1. LiS<sub>4</sub>ScZn<sub>2</sub> (P3m1): r²SCAN+rVV10 volume 20 Å³/atom
2. AuBO<sub>4</sub>Sn (Pnma): r²SCAN+rVV10 volume 13 Å³/atom
3. Nb<sub>2</sub>O<sub>6</sub>Se (P2<sub>1</sub>): r²SCAN+rVV10 volume 14 Å³/atom
4. Y3AlSb4 (P3m1), no spin: r²SCAN+rVV10 volume 30 Å³/atom
5. F<sub>2</sub>RuS (P2<sub>1</sub>/c): r²SCAN+rVV10 volume 14 Å³/atom
6. Lu<sub>6</sub>MgO<sub>12</sub>Sn (R-3): hybrid DFT (HSE06) volume 14 Å³/atom
7. Ge<sub>3</sub>SiTe<sub>5</sub> (P2<sub>1</sub>/c): DFT (r2SCAN) volume 32 Å³/atom
8. CuNbO3(CO2) (P21): r²SCAN+rVV10 volume 14 Å³/atom
9. FeCoNi2B2 (Fmm2): DFT (r2SCAN) volume 9 Å³/atom
10. AsIrSe<sub>4</sub> (P2/m), spin-unpolarized: r²SCAN+rVV10 volume 22 Å³/atom
11. ZnRh2O5 (Cmcm): DFT (r2SCAN) volume 12 Å³/atom
12. Bi<sub>2</sub>Ge<sub>2</sub>Hg (P-3m1): r²SCAN+rVV10 volume 28 Å³/atom